| Compound | Space group | Case | Method | Remark | Highest Γ-point phonon frequency [1/cm] |
|---|---|---|---|---|---|
| Pd2SrRaO6 | #156 | - | DFT-PBEsol | without LO-TO splitting | 612 |
| Au3Sr2Ge | #166 | +1.5% equibiaxial strain in (0001), other strain components zero | MACE-MPA-0 (machine-learned potential) | without LO-TO splitting | 116 |
| Sn4CdS5 | #79 | - | DFT-PBEsol | without LO-TO splitting | 215 |
| Al3Ga4PAs6 | #160 | - | DFT-r2SCAN | without LO-TO splitting | 410 |
| AlCa2AsO6 | #225 | using the Sr2AlAsO6 cell parameters | DFT-PBEsol | without LO-TO splitting | 793 |
| CuTi5 | #65 | - | DFT-HSE06 | without LO-TO splitting | 281 |
| Al2GaPAs2 | #156 | - | DFT-PBEsol | without LO-TO splitting | 421 |
| Ga3ZrHf2 | #65 | +2.25% equibiaxial strain in (001), other strain components zero | DFT-r2SCAN | without LO-TO splitting | 206 |
| Fe5Al3 | Im-3m | - | DFT-HSE06 | without LO-TO splitting | 352 |
| Cu2CdGeSe2S2 | P1 | - | DFT-PBEsol | without LO-TO splitting | 336 |
| NbCuO3 | #12 | (001) biaxial strain, ε = +1% | DFT-PBEsol | without LO-TO splitting | 882 |
| BaPdGe3 | I4mm | at 2 GPa | DFT-r2SCAN | without LO-TO splitting | 210 |